Computed values

| formula | space group | case | functional | result |
|---|---|---|---|---|
| triclinic GeO8SiSn2 | No. 1 | ε_biax = +0.8% in the (010) plane | DFT (r2SCAN) | total energy per atom referenced to zero strain 0.345 meV atom⁻¹; half-trace of the in-plane stress tensor (compression negative) 0.384 GPa |
| IrCuF8 | Imm2 | - | DFT-PBEsol | magnetic moment per atom 0.20 μB per atom |